GGA-PBEsol run on CoPdNi (space group Imm2), -0.8% biaxial strain in the (001) plane finished: a-axis length = 2.569 Å, b = 3.510 Å, c lattice constant = 7.861 Å, density = 10.50 g/cm3, mean nearest-neighbour distance = 2.492 Å, shortest Co–neighbor distance in the first coordination shell = 2.467 Å
PBE0 run on GdNbO4 (space group C2/c), +2% uniaxial strain along [010] finished: net magnetization = 1.17 μB per atom
HSE06 hybrid DFT run on CrNi (space group Pm-3m) finished: net magnetization = 0.00 μB per atom
SevenNet-l3i5 (machine-learned potential) run on Zn2Al2N2SO (space group Pm) finished: E_form = -1.09 eV per atom